Calculated properties

CsCdTlCl6 [P312], -0.75% isotropic strain within the (0001) plane / MACE-MPA-0 (machine-learned potential) / volume 37.1 Å³ per atom
Rb2PdF5 [P4/mmm], +2.4% isotropic strain within the (100) plane / r2SCAN / volume 20.0 Å³ per atom